Calculated properties

| compound | system | functional | remark | result |
|---|---|---|---|---|
| clean Cu(111) | reaction Ru(C6H6)(chd) → C12H13Ru* + H* (by C-H scission; Ru(C6H6)(chd) = (benzene)(1,3-cyclohexadiene)ruthenium) at a full inhibitor layer of butanethiol (bound by BuSH → C4H9S* + ½ H2; 6.1 per nm²), less one molecule per cell,, 1.48 nm² surface unit cell | optB88-vdW//r²SCAN+rVV10 | not checked against measurements | E_TS − E(separated reactants) 2.23 eV; energy barrier with respect to the adsorbed state 3.00 eV; inhibitor-induced shift in transition-state energy (inhibited minus uninhibited surface, each at its best site) 2.00 eV; ΔE, separated reactants → adsorbed products 1.78 eV |
| amorphous SiO2 with 4.1 OH per 100 Å² of surface | tetrakis(dimethylamido)hafnium adsorbed on a full inhibitor layer of (dimethylamino)dimethyl(octyl)silane (bound by SiMe2(nOct)(NMe2) + H* → SiC10H23* + C2H7N; 2.8 per nm²), less one molecule per cell,, 1.45 nm² surface unit cell | r²SCAN+rVV10 | a better pose may have been missed; one patch of a glass that a learned potential made; the reference layer relaxed to a lower form; the slab has a lower form | shortest H(molecule)–H(inhibitor) distance 2.25 angstrom; Hf height of the precursor above the pristine layer's top heavy atom -1.4 angstrom; net molecular charge in the adsorbed state (Bader partitioning) 0.00 e |
| clean CoSi2(111) terminated by a Si-Co-Si trilayer | reaction Hf(NMe2)4 → Hf(NMe2)3* + NMe2* (Hf(NMe2)4 = tetrakis(dimethylamido)hafnium) at a full inhibitor layer of (dimethylamino)trimethylsilane (bound by SiMe3(NMe2) → SiC5H14N* + H*; 2.7 per nm²), 1.10 nm² surface unit cell | r²SCAN+rVV10 | not checked against measurements; a surface atom is drawn up, over an unknown barrier; from a constrained structure, not a true saddle | E_TS − E(separated reactants) 3.12 eV; energy barrier with respect to the adsorbed state 3.87 eV; inhibitor-induced shift in transition-state energy (inhibited minus uninhibited surface, each at its best site) 6.43 eV |
| bare Pt(111) | reaction Ru(EtCp)(dmpd) → C14H19Ru* + H* (by C-H scission; Ru(EtCp)(dmpd) = (2,4-dimethylpentadienyl)(ethylcyclopentadienyl)ruthenium), 1.07 nm² cell | r²SCAN+rVV10 | not checked against measurements; its electronic state is in doubt | reaction energy from the separated reactants to the adsorbed products, with the surface annealed -3.04 eV |
| clean Ru(0001) | bis(ethylcyclopentadienyl)ruthenium adsorbed on a full inhibitor layer of imidazole (bound by imidazole → C3H3N2* + ½ H2; 4.4 per nm²), A = 1.57 nm², P = 10 Pa | transition-state theory on r²SCAN+rVV10 | not checked against measurements; with estimated vibrations | log10 θ_eq of the intact molecule at 250 °C, neglecting reactions -8.9 |
| clean Mo(110) | reaction MoO2Cl2 → MoOCl2* + O* at a full inhibitor layer of (dimethylamino)dimethyl(octyl)silane (bound by SiMe2(nOct)(NMe2) → SiC12H28N* + ½ H2; 2.6 per nm²), 1.54 nm² surface unit cell | r²SCAN+rVV10 | not checked against measurements; other bonds change too | ΔE, separated reactants → adsorbed products -4.06 eV |
| wurtzite-type CoO(0001) surface with a bridging OH coverage of 5.7 nm⁻² (model of the native oxide of Co) | reaction O-H* + Ru(cymene)(chd) → O-Ru(chd)(cymene·H)* (Ru(cymene)(chd) = (1,3-cyclohexadiene)(p-cymene)ruthenium), 1.40 nm² surface unit cell | HSE06-D3(BJ)//r²SCAN+rVV10 | not checked against measurements | ΔE, separated reactants → adsorbed products 0.28 eV |
| m-ZrO2(-111) hydroxylated with 4.5 bridging OH nm⁻² | (benzene)(1,3-cyclohexadiene)ruthenium adsorbed, 1.33 nm² surface unit cell | rev-vdW-DF2//r²SCAN+rVV10 | not checked against measurements | molecular E_ads, negative for exothermic adsorption -0.78 eV |
| clean W(110) | tetrakis(dimethylamido)hafnium adsorbed on a full inhibitor layer of pentanenitrile (bound by BuCN → C5H8N* + ½ H2; 2.7 per nm²), 1.48 nm² surface unit cell | transition-state theory on optB88-vdW//r²SCAN+rVV10 | not checked against measurements; with estimated vibrations | Arrhenius activation energy of molecular desorption at 250 °C 0.96 eV; lg(k_des/s⁻¹), molecular desorption, T = 150 °C 7.6; lg(k_des/s⁻¹), molecular desorption, T = 250 °C 9.8; lg(k_des/s⁻¹), molecular desorption, T = 350 °C 11.3 |
| clean Co(0001) | reaction CoCp(CO)2 → Co(CO)2* + C5H5* (CoCp(CO)2 = dicarbonyl(cyclopentadienyl)cobalt), 0.84 nm² surface unit cell | rev-vdW-DF2//r²SCAN+rVV10 | r2SCAN+rVV10 missed its lab check on barriers; a higher saddle may lie on the way; a lower path may exist; a structure isn't fully relaxed; an unconfirmed saddle; other bonds change too | energy barrier with respect to the adsorbed state 0.30 eV; E_TS − E(separated reactants) -2.24 eV; largest barrier from a minimum on the path itself 0.04 eV |
| amorphous MoO3 slab with a surface OH density of 4.1 per nm², modeling the native oxide on molybdenum | reaction Ru(PhEt)(Et-chd) → C16H21Ru* + H* (by C-H scission; Ru(PhEt)(Et-chd) = (1-ethyl-1,4-cyclohexadiene)(ethylbenzene)ruthenium), A = 1.46 nm², P = 10 Pa | transition-state theory on HSE06-D3(BJ)//r²SCAN+rVV10 | r2SCAN+rVV10 missed its lab check on sticking probabilities; a lower path may exist; an upper limit; from a constrained structure, not a true saddle; its electronic state is in doubt; one patch of a glass that a learned potential made; with estimated vibrations | log10(k/s⁻¹) from the adsorbed state at 250 °C -2.4 |
| bare TiN(100) | reaction [C6H6N]* + W(CO)6 → [C6H6N]W(CO)5* + CO at a full inhibitor layer of aniline (bound by aniline → C6H6N* + ½ H2; 4.5 per nm²), 1.78 nm² cell | rev-vdW-DF2//r²SCAN+rVV10 | not checked against measurements; from a constrained structure, not a true saddle; its electronic state is in doubt | energy barrier with respect to the adsorbed state 5.69 eV |